| formula | symmetry | theory | result |
|---|---|---|---|
| Sr2Sc2(B2O5)(BO3)2 | P-1, #2 | r2SCAN shifted to the HSE06 gap | refractive index at 589 nm at 47° to the c axis 1.69; 589 nm refractive index along an indicatrix axis inclined at 29° to b 1.76; refractive index n at 23° from [100] (λ = 589 nm) 1.78 |
| C12H22O4Pb | P-1 | r2SCAN+rVV10 shifted to the HSE06 gap | refractive index n at 42° from [100] (λ = 589 nm) 1.66; refractive index at 589 nm at 47° to the c axis 1.66; refractive index at 589 nm at 45° to the c axis 1.69 |